Computed values

With optB88-vdW//rev-vdW-DF2, we obtain for CH3C(CH)CH3 adsorbed on Ru(10-11) (remark: the same calculation in rev-vdW-DF2 missed its lab check) an E_f (vs. CH4(g), H2(g)) of 2.07 eV. Calculations on CH2C(O)CHC(CH)O* on Mo(111) with rev-vdW-DF2 (remark: this method missed its lab check) yield a reaction energy to form it from the gases CH4, H2O and H2 of 3.24 eV.